formula & space group & system & theory & remark & result \\
\hline
4H-SiC & P63mc & vanadium (V, which isn't a vacancy) on Si's site next to a vacancy of C, on the hexagonal site of C and the quasi-cubic site of Si, net spin 0 μB at charge -1 and 1 μB at charge -2, in a metastable form at charge -1 & r²SCAN + one-dimensional multiphonon theory with HSE06 coupling & may be a broken-symmetry spin state; such values missed their lab check badly, and real capture can be far faster & electron capture cross section by direct multiphonon emission at room temperature for the defect in charge state -1 2.3e-18 cm² \\
β-gallia & C2/m & pair made of a H interstitial defect and a C atom occupying an O lattice site (H$_{i}$–C$_{O}$), on the O site with 3 Ga neighbours at a mean 1.91 Å, net spin 0 μB at charge +3 and 1 μB at charge +2, in a metastable form at charge +3 & DD-r²SCAN + one-dimensional multiphonon theory with HSE06 coupling & it has rearranged away from the named sites; one charge is never the lowest (negative U); the host also self-traps holes; the repulsion is overstated; such values missed their lab check badly, and real capture can be far faster & direct MPE hole capture cross section at room temperature (initial charge +2) 2.5e-24 cm² \\
monoclinic hafnium dioxide & - & pair made of a W atom occupying a Hf lattice site and a Si atom occupying a Hf lattice site (WHf–SiHf), net spin 1 μB at charge -1 and 2 μB at charge -2, in a metastable form at charge -2 & r²SCAN + one-dimensional multiphonon theory with HSE06 coupling & may be a broken-symmetry spin state; such values missed their lab check badly, and real capture can be far faster & electron capture cross section by direct multiphonon emission at room temperature for the defect in charge state -1 2.8e-18 cm² \\
indium gallium zinc oxide & P2/m & pair made of a vacant In site and a Sn atom occupying a Ga lattice site (VIn–SnGa), with its cations ordered, on the In site with 6 O neighbours at a mean 2.19 Å, net spin 2 μB at charge 0 and 1 μB at charge -1 & DD-r²SCAN + one-dimensional multiphonon theory with HSE06 coupling & one charge is never the lowest (negative U); the same atoms are lower as another defect; from an extrapolated curve; near or past the s-wave limit, so it only shows fast capture; such values missed their lab check badly, and real capture can be far faster & direct MPE hole capture cross section at room temperature (initial charge -1) 1.6e-14 cm² \\
BN & F-43m & Co on B's site, net spin 1 μB at charge +1 and 2 μB at charge 0 & HISS + one-dimensional multiphonon theory with HSE06 coupling & from an extrapolated curve; such values missed their lab check badly, and real capture can be far faster & direct MPE hole capture cross section at room temperature (initial charge 0) 1.3e-16 cm² \\
ordered Hf$_{0.5}$Zr$_{0.5}$O$_{2}$ & Pc & oxygen divacancy (VO–VO), on the O site with 2 Hf + 2 Zr neighbours at a mean 2.19 Å and the O site with 2 Hf + 2 Zr neighbours at a mean 2.19 Å, net spin 0 μB at charge 0 and 1 μB at charge -1, in a metastable form at charge 0 & r²SCAN + one-dimensional multiphonon theory with HSE06 coupling & one charge is never the lowest (negative U); from an extrapolated curve; such values missed their lab check badly, and real capture can be far faster & electron capture cross section by direct multiphonon emission at room temperature for the defect in charge state 0 2.4e-15 cm² \\
wurtzite aluminium nitride & - & interstitial N (N$_{i}$), net spin 1 μB at charge -2 and 0 μB at charge -3 & DD-r²SCAN + one-dimensional multiphonon theory with HSE06 coupling & one charge is never the lowest (negative U); such values missed their lab check badly, and real capture can be far faster & electron capture cross section by direct multiphonon emission at room temperature for the defect in charge state -2 3.2e-20 cm² \\
tetragonal strontium titanium oxide & I4/mcm & Os atom occupying a Ti lattice site (OsTi), net spin 2 μB at charge +2 and 3 μB at charge +1 & r²SCAN + one-dimensional multiphonon theory with HSE06 coupling & the carrier changes its orbital on the way; depends on the cell's size; may include a distortion of the host itself; from an extrapolated curve; such values missed their lab check badly, and real capture can be far faster & direct MPE hole capture cross section at room temperature (initial charge +1) 2.1e-16 cm² \\
rutile SnO2 & P42/mnm & Fe on Sn's site, net spin 4 μB at charge 0 and 5 μB at charge -1 & r²SCAN + one-dimensional multiphonon theory with HSE06 coupling & other routes probably dominate; such values missed their lab check badly, and real capture can be far faster & electron capture cross section by direct multiphonon emission at room temperature for the defect in charge state 0 4.7e-19 cm²; direct MPE hole capture cross section at room temperature (initial charge -1) 2.8e-17 cm² \\
magnesia & Fm$\bar{3}$m & interstitial O (O$_{i}$), net spin 1 μB at charge -1 and 0 μB at charge -2 & HSE06 + one-dimensional multiphonon theory & one charge is never the lowest (negative U); the carrier changes its orbital on the way; one vibration describes it poorly; from an extrapolated curve; other routes probably dominate; such values missed their lab check badly, and real capture can be far faster & direct MPE hole capture cross section at room temperature (initial charge -2) 4.6e-24 cm²; direct MPE hole capture cross section at 150 K (initial charge -2) 2.1e-24 cm²; direct MPE hole capture cross section at 450 K (initial charge -2) 2.5e-23 cm²; hole capture coefficient C$_{p}$ at room temperature by direct multiphonon capture, initial charge state -2 3.5e-17 cm³/s; apparent activation energy E$_{σ}$ for hole capture at charge -2, from the cross-section near 300 K 0.08 eV \\
zinc-blende GaP & F-43m & Pt on Ga's site, net spin 1 μB at charge -2 and 0 μB at charge -3 & HISS + one-dimensional multiphonon theory with HSE06 coupling & such values missed their lab check badly, and real capture can be far faster & electron capture cross section by direct multiphonon emission at room temperature for the defect in charge state -2 2.1e-18 cm² \\
wurtzite GaN & P63mc & As on N's site next to B on Ga's site, net spin 0 μB at charge +2 and 1 μB at charge +1 & HSE06 + one-dimensional multiphonon theory & one vibration describes it poorly; from an extrapolated curve; other routes probably dominate; depends on where the coupling is taken; such values missed their lab check badly, and real capture can be far faster & electron capture cross section by direct multiphonon emission at room temperature for the defect in charge state +2 2.1e-16 cm²; electron capture cross section by direct multiphonon emission at 150 K for the defect in charge state +2 1.8e-16 cm²; electron capture cross section by direct multiphonon emission at 450 K for the defect in charge state +2 2.9e-16 cm²; electron trapping coefficient at room temperature via direct multiphonon emission, trap charge state +2 prior to capture 5.5e-09 cm³/s; thermal activation energy of σ$_{n}$ near 300 K, electron capture at q = +2 0.02 eV \\